Simulation summary

formula & system & method & remark & result \\
\hline
atomic O adsorbed on fluorinated α-Al2O3(0001), with 5.1 terminal F and 5.1 bridging F per nm² & coverage of 0.73 × 10¹⁴ cm⁻² & ωB97M-V//r2SCAN+rVV10 & not checked against measurements; a bond of the surface opens & adsorption energy (negative if bound) -1.24 eV; adsorption energy (against half a free O2 molecule) 1.43 eV \\
CHF3 adsorbed on α-quartz SiO2(0001) with 9.7 geminal silanols per nm² & coverage 0.70 per nm², intact & r2SCAN+rVV10 & this method missed its lab check & adsorption energy (negative if bound) -0.28 eV \\